First-principles data

Formula; Symmetry; Functional; min. optical phonon freq. at Γ (imag. as negative) [cm⁻¹]
Ta4NbP5; P-6m2; DFT-PBEsol; 84.80